PET-OMat-S (machine-learned potential) run on cadmium scandium sulfide (CdSc2S4) (P-42m) finished: enthalpy of formation = -1.34 eV per atom
DFT-LDA run on barium strontium oxide (BaSrO4) (Cmmm), +1% biaxial strain in the (100) plane, other dimensions held finished: low-frequency dielectric constant = 21.9
DFT (r2SCAN) run on gadolinium oxybromide (P4/nmm) finished: softest optical mode frequency at q = 0 (negative if unstable) = -181.6 1/cm
DFT-LDA run on GeBi4Te7 (P-3m1), -2.4% uniaxial strain along [11-20] finished: softest optical mode frequency at q = 0 (negative if unstable) = 18.62 1/cm
hybrid DFT (HSE06) run on GaAl3PSb3 (R3m) finished: atomic volume = 27.1 Å^3/atom
hybrid DFT (HSE06) run on TaV2SiC4 (P3m1), -2% biaxial strain in the (10-10) plane finished: atomic volume = 11.3 Å^3/atom
WC run on Hf-V-Pt compound Hf2V3Pt (R-3m) (remark: doubtful: it includes the strain energy of another functional's geometry) finished: enthalpy of formation = -0.46 eV per atom
PET-OMAD-S (machine-learned potential) run on Sr2SnTe3 (Immm) finished: bulk elastic modulus = 37 GPa
DFT (r2SCAN) run on Ti-Nb-Au compound TiNbAu (P-3m1) finished: ab-plane electron-phonon resistivity at room temperature = 80.53 micro-ohm cm, phonon-limited resistivity along the c axis at room temperature = 70.47 micro-ohm cm, electron-phonon coupling strength λ = 0.511, electronic mean free path ℓ at room temperature = 3.493 nm
DFT (r2SCAN) run on Mg2Si2PSb3 (C2) finished: enthalpy of formation = -0.20 eV per atom
DFT (r2SCAN) run on scandium lanthanum bismuth oxide (Sc4LaBi3O12) (P1) finished: bulk elastic modulus = 110 GPa
DFT-LDA run on W2TiMoSe8 (Pmm2) (remark: doubtful: it includes the strain energy of another functional's geometry) finished: enthalpy of formation = -0.70 eV per atom
GW (G0W0 from r2SCAN) run on zirconium tin oxide (ZrSn2O6) (P-31m) finished: calculated energy gap = 5.15 eV
DFT (r2SCAN) run on RbH2I (Pmmn) (remark: doubtful: it includes the strain energy of another functional's geometry) finished: enthalpy of formation = -0.89 eV per atom
OFR2 run on TiNbMo3 (R3m) finished: enthalpy of formation = -0.15 eV per atom
hybrid DFT (HSE06) run on SiGe (R3), at 7.5 GPa finished: electronic DOS in a window of about ±0.2 eV centered on the Fermi energy = 0.060 states/eV per atom